Simulation summary

crystal	symmetry	case	theory	result
WNb2S4Se2	P3m1	+4.5% biaxial strain in the (0001) plane, other dimensions held	r²SCAN+D3(BJ)	mean nearest-neighbor separation 2.528 Å; minimum distance from W to its nearest neighbors 2.568 Å; maximum first-shell W–neighbour separation r_max 2.569 Å
WAu2Ni2	C2/m	on the lattice of WPt2Ni2	r2SCAN	mean nearest-neighbor separation 2.559 Å; average Au-site bond length (12 nearest neighbors) 2.687 Å